{"compound": "AlB2-type ScB2", "space_group": "P6/mmm, #191", "system": "+1.6% biaxial strain in the (10-10) plane, other dimensions held", "method": "r2SCAN", "near-Fermi-level density of states (DOS, window half-width ≈ 0.2 eV) [states/eV per atom]": 0.290, "Fermi-surface average of vF [10⁵ m/s]": 6.206, "direction-averaged Drude plasma frequency [eV]": 5.477, "mean ρ0 × λ over crystal directions [10⁻¹⁶ Ω m²]": 10.78, "elastic strain energy [meV per atom]": 8.054, "average in-plane stress (tensile positive) [GPa]": 7.746}
{"compound": "epsilon-HfH2", "system": "+1.6% biaxial strain in the (001) plane", "method": "LDA", "near-Fermi-level density of states (DOS, window half-width ≈ 0.2 eV) [states/eV per atom]": 0.144, "direction-averaged Drude plasma frequency [eV]": 4.129, "ħω_p,ab [eV]": 4.077, "c-axis Drude plasma frequency [eV]": 4.229, "mean ρ0 × λ over crystal directions [10⁻¹⁶ Ω m²]": 19.28, "basal-plane ρλ [10⁻¹⁶ Ω m²]": 19.88}
{"compound": "D022 VAl3", "space_group": "I4/mmm, #139", "system": "-0.8% uniaxial strain along [110]", "method": "PBE", "remark": "doubtful", "near-Fermi-level density of states (DOS, window half-width ≈ 0.2 eV) [states/eV per atom]": 0.196}
{"compound": "Ti2VCN2", "space_group": "P3m1, #156", "method": "WC", "near-Fermi-level density of states (DOS, window half-width ≈ 0.2 eV) [states/eV per atom]": 0.437}
{"compound": "WGeSi", "space_group": "I4mm, #107", "method": "PBEsol", "near-Fermi-level density of states (DOS, window half-width ≈ 0.2 eV) [states/eV per atom]": 0.160, "Fermi-surface average of vF [10⁵ m/s]": 4.945, "Voigt–Reuss–Hill shear modulus [GPa]": 167.3, "E_Hill [GPa]": 396.8, "elastic tensor component C11 [GPa]": 385.1, "elastic tensor component C12 [GPa]": 134.4}
{"compound": "antiperovskite Sc3InC", "space_group": "Pm-3m, #221", "method": "rev-vdW-DF2", "remark": "doubtful", "near-Fermi-level density of states (DOS, window half-width ≈ 0.2 eV) [states/eV per atom]": 0.151}
{"compound": "rutile-type RuO2", "system": "+0.5% uniaxial strain along [001]", "method": "WC", "near-Fermi-level density of states (DOS, window half-width ≈ 0.2 eV) [states/eV per atom]": 0.556, "elastic strain energy [meV per atom]": 0.341, "uniaxial stress σ (positive in tension) [GPa]": 2.246}
{"compound": "rock-salt NbC", "space_group": "Fm-3m", "method": "r2SCAN", "near-Fermi-level density of states (DOS, window half-width ≈ 0.2 eV) [states/eV per atom]": 0.345, "Fermi-surface average of vF [10⁵ m/s]": 8.594}